compound  symmetry  case  theory  result
CoPtAl  F-43m  -  EAM (force field)  Hill-averaged shear modulus G_H 16.98 GPa; polycrystalline Young's modulus (Hill) 49.26 GPa; elastic constant C11 197.5 GPa; elastic constant C12 152.0 GPa; elastic constant C44 13.93 GPa; Voigt-Reuss-Hill Poisson ratio ν_VRH 0.451
rhombohedral Ba2BiSbO6  -  (10-10) in-plane biaxial strain of -1.6%  LDA  computed minimum direct band gap 2.705 eV